Formula, Theory, Remark, Result
amorphous As26Se43S31, r²SCAN+rVV10, a learned potential made the glass; this method failed its lab check; its conductivities tend to be low, Allen-Feldman thermal conductivity (600 K) 0.140 W/(m K)
"glassy Si–Zr–O–N (34 at.% Si, 5.1 at.% Zr, 26.2 at.% O and 34.7 at.% N)", r²SCAN+rVV10, a learned potential made the glass; this method failed its lab check; its conductivities tend to be low, Allen-Feldman thermal conductivity (600 K) 1.34 W/(m K)
glassy PSeS (atomic ratio P:Se:S = 13:24:63), r²SCAN+rVV10, a learned potential made the glass; this method failed its lab check; its conductivities tend to be low, Allen-Feldman thermal conductivity (100 K) 0.124 W/(m K); Allen-Feldman thermal conductivity (150 K) 0.132 W/(m K); Allen-Feldman thermal conductivity (200 K) 0.136 W/(m K); Allen-Feldman thermal conductivity (250 K) 0.138 W/(m K); Allen-Feldman thermal conductivity (400 K) 0.140 W/(m K); Allen-Feldman thermal conductivity (500 K) 0.141 W/(m K)
amorphous Si61Y39 oxide, r²SCAN+rVV10, a learned potential made the glass; this method failed its lab check; its conductivities tend to be low, Allen-Feldman thermal conductivity (600 K) 0.859 W/(m K)